Task: estimate the HISS result for a Si dangling bond (backed by two Si and one O) with added Br near the interface of SiO2 on Si0.75Ge0.25(001) strained to Si (d_int = 0.8 Å (in Si0.75Ge0.25, from interface #2)) (remark: one site in one model; shallow levels aren't counted; a lower structure may be missing).
Answer: stable charge state across the Si0.75Ge0.25 band gap 0.00 e